DFT-PBEsol gives the (10-10) surface of NiAs-type CoS [P63/mmc] (8.6 Å film) a surface formation energy of 0.7 J/m^2.
DFT-PBEsol predicts that V₇Ge (100) [I4/mmm, tetragonal] (8.4 Å thick layer) has a surface formation energy of 2.5 J/m^2.
DFT (r2SCAN) gives Al₂Au₂Sr (100) [I4/mmm, tetragonal] (6.5 Å thick layer) a surface formation energy of 1.1 J/m^2.
DFT-PBEsol gives RhAsTe (001) [P2₁3, cubic] (6.2 Å thick layer) a surface formation energy of 1.0 J/m^2.
hybrid DFT (HSE06) predicts that LaSeO₃F (010) [P1̄, triclinic] (13.4 Å thick layer) has a surface formation energy of 0.5 J/m^2.
hybrid DFT (HSE06) predicts that BiLu₂O₂ (101) [I4/mmm, tetragonal] (10.9 Å thick layer) (remark: doubtful: it includes the strain energy of another functional's geometry) has a surface formation energy of 1.0 J/m^2.
r2SCAN+rVV10 gives Mn₃N₂ (0001) [R3̄c, rhombohedral] (6.8 Å thick layer) (remark: doubtful: it includes the strain energy of another functional's geometry) a surface formation energy of 1.6 J/m^2.
BLYP predicts that Pt₄BaSi₄ (100) [I4/m, tetragonal] (4.2 Å thick layer) (remark: doubtful: it includes the strain energy of another functional's geometry) has a surface formation energy of 0.8 J/m^2.
PET-OMat-S (machine-learned potential) predicts that the (010) surface of Zr2Ti3Ge4 [P21/c] (13.8 Å film) has a surface formation energy of 1.9 J/m^2.
PET-OMat-S (machine-learned potential) gives In₂ZnLa₃ (110) [P4/mmm, tetragonal] (8.0 Å thick layer) a surface formation energy of 0.7 J/m^2.
DFT-PBEsol gives CuCaSb (112̄0) [P6₃/mmc, hexagonal] (6.6 Å thick layer) a surface formation energy of 1.0 J/m^2.
DFT (r2SCAN) gives the (110) surface of Cd2HgSSe2 [Cmc21] (12.8 Å film) a surface formation energy of 0.3 J/m^2.
DFT (r2SCAN) predicts that the (110) surface of TiSnS4 [Imma] (10.0 Å film) has a surface formation energy of 0.3 J/m^2.
optB86b-vdW gives the (101) surface of CuAl2Se4 [I-42m] (14.3 Å film) (remark: doubtful: it includes the strain energy of another functional's geometry) a surface formation energy of 0.7 J/m^2.
MACE-MPA-0 (machine-learned potential) gives AlIn₂As₃ (110) [Cmc2₁, orthorhombic] (8.2 Å thick layer) a surface formation energy of 0.5 J/m^2.
hybrid DFT (HSE06) predicts that ordered Sc₀.₅In₀.₅N (112̄0) [P3m1, trigonal] (3.6 Å thick layer) has a surface formation energy of 1.4 J/m^2.
r2SCAN+SOC predicts that Ag₄HfMg₅ (110) [P4/mmm, tetragonal] (8.9 Å thick layer) (remark: doubtful: it includes the strain energy of another functional's geometry) has a surface formation energy of 1.1 J/m^2.
PET-OMat-S (machine-learned potential) gives the (11-20) surface of Rh4Co [R-3m] (6.6 Å film) a surface formation energy of 2.3 J/m^2.
DFT (r2SCAN) gives CuIr₂La₂ (100) [Immm, orthorhombic] (8.6 Å thick layer) a surface formation energy of 1.1 J/m^2.
AM05 predicts that La₂BaSe₃ (101̄0) [P3̄m1, trigonal] (11.3 Å thick layer) (remark: doubtful: it includes the strain energy of another functional's geometry) has a surface formation energy of 1.2 J/m^2.
DFT (r2SCAN) gives the (100) surface of YSc2N3 [P21/m] (11.3 Å film) a surface formation energy of 3.0 J/m^2.
TM gives ZrTl₂Br₆ (001) [C2/m, monoclinic] (12.2 Å thick layer) (remark: doubtful: it includes the strain energy of another functional's geometry) a surface formation energy of 0.1 J/m^2.
HISS predicts that the (11-20) surface of PtAg3 [R-3m] (4.2 Å film) (remark: doubtful: it includes the strain energy of another functional's geometry) has a surface formation energy of 1.2 J/m^2.
DFT (LDA) gives the (110) surface of LaGa4Al [Cmcm] (12.9 Å film) (remark: doubtful: it includes the strain energy of another functional's geometry) a surface formation energy of 0.8 J/m^2.
DFT (r2SCAN) predicts that InCdSbS (112̄0) [R3m, rhombohedral] (4.4 Å thick layer) has a surface formation energy of 0.3 J/m^2.
hybrid DFT (HSE06) predicts that the (311) surface of Cu3Ge [Pm-3m] (6.6 Å film) (remark: doubtful: it includes the strain energy of another functional's geometry) has a surface formation energy of 1.2 J/m^2.
WC predicts that VLiF₄ (010) [Cmmm, orthorhombic] (10.0 Å thick layer) has a surface formation energy of 0.2 J/m^2.
PBEsol+D3(BJ) predicts that the (010) surface of Mg2Cd3S2Se3 [Cm] (8.4 Å film) (remark: doubtful: it includes the strain energy of another functional's geometry) has a surface formation energy of 0.6 J/m^2.
optB88-vdW predicts that the (100) surface of AuSn5Sb4 [I4/mmm] (8.5 Å film) (remark: doubtful: it includes the strain energy of another functional's geometry) has a surface formation energy of 0.3 J/m^2.
DFT-PBEsol gives NiBaSi (100) [P4/nmm, tetragonal] (8.0 Å thick layer) a surface formation energy of 0.8 J/m^2.
hybrid DFT (HSE06) predicts that Mg₆Si₂N (111) [Fm3̄m, cubic] (4.9 Å thick layer) (remark: doubtful: it includes the strain energy of another functional's geometry) has a surface formation energy of 0.8 J/m^2.
optB88-vdW gives the (110) surface of CaIn2SnBi2 [Pmc21] (8.6 Å film) (remark: doubtful: it includes the strain energy of another functional's geometry) a surface formation energy of 0.4 J/m^2.